Simulation summary

* GaAl3N2P2 (Pm, #6): PET-OMat-S (machine-learned potential) (remark: without LO-TO splitting) highest Γ-point phonon frequency 621 cm-1
* Mg2Si (Fm-3m): PBEsol lowest zone-center optical phonon frequency (negative if imaginary) 259.8 cm-1
* SiSn (I-4m2, #119): PBE near-Fermi-level density of states (DOS, window half-width ≈ 0.2 eV) 0.416 states/eV per atom, average Fermi velocity 12.19 10⁵ m/s
* GeSiO4 (P321, #150), uniaxial strain ∥ [0001]: +2%: PBEsol lattice parameter a 5.063 Å, mass density 2.692 g/cm³, minimum first-shell coordination distance d_min of Si 1.631 Å, longest Si bond length in the first coordination shell 1.632 Å, ⟨ε⊥⟩ -0.806 %